Calculated properties

V₆RhCo (Pm3̄, No. 200), neutral Co on the vanadium site (Co(V)), 32-atom cell, from the pure elements / HSE06 (remark: doubtful: it includes the strain energy of another functional's geometry) / E_form 1.48 eV
BaAu₂Sn₂ (P4/nmm, No. 129) / r²SCAN / ΔEf -0.65 eV/atom
Cd₃Zn₃Te₂S₂Se₂ (Cm, No. 8) / PET-OMat-S (machine-learned potential) / B0 47 GPa
Pt₂Al (Pnma, No. 62), Sn replacing Pt (Sn(Pt)) (site 1 of 2), 1 in 16 / MACE-MPA-0 (machine-learned potential) / ΔE_sub 1.32 eV
V₂Al₃ (P4/m, No. 83), In replacing Al (In(Al)) (next to 6 Al and 6 V), 1 in 18 / r²SCAN / ΔE_sub 1.11 eV
NbGe₂ (niobium digermanide) (P3₂12, No. 153), Mo replacing Nb (Mo(Nb)), 1 in 9 / vdW-DF3-opt1 / average DOS within approximately ±0.4 eV of the Fermi level 0.363 states/eV per atom
SbSeCl (C2/m, No. 12) / rVV10 / calculated VBM–CBM gap 0.65 eV
ScAuGa (P6₃/mmc, No. 194) / mBEEF / average DOS within approximately ±0.2 eV of the Fermi level 0.496 states/eV per atom
Cd₂Zn₄S₃Se₃ (Pmm2, No. 25), neutral vacant Cd site (Va(Cd)) (next to 2 S and 2 Se), 24-atom cell, from the pure elements / PBEsol / E_form 3.41 eV
HgZn7SeTe7 (Pm), neutral Zn vacancy (site 2 of 7), 32-atom cell / HSE06 / calculated largest gap near EF 1.497 eV / calculated ε(lowest unoccupied) − ε(highest occupied) 0.000 eV
Sc₂Ni₆B (Fm3̄m, No. 225) / r²SCAN / a-axis length 7.510 Å
Ca2Pd3AuAs4 (P-4m2) / TASK / average DOS within approximately ±0.4 eV of the Fermi level 0.316 states/eV per atom
La₂YGa₃N₆ (C2, No. 5) / r²SCAN / ΔEf -1.14 eV/atom
LiAgAl₂Se₄ (I4̄, No. 82), neutral vacant Al site (Va(Al)) (site 2 of 2), 32-atom cell / PBEsol+SOC (remark: doubtful: the moment doesn't fit the electron count, so bands are partly filled on this k-mesh) / total magnetization of the cell 0.884 Bohr magnetons / largest atomic spin magnetic moment 0.073 Bohr magnetons / highest atom-resolved orbital moment mL in absolute value 0.006 Bohr magnetons
MgScAu4Al2 (R-3m), neutral Mg vacancy, 32-atom cell / r²SCAN / average DOS within approximately ±0.4 eV of the Fermi level 0.369 states/eV per atom
La₅NS₄ (I4/mmm, No. 139) / PBEsol / B0 91 GPa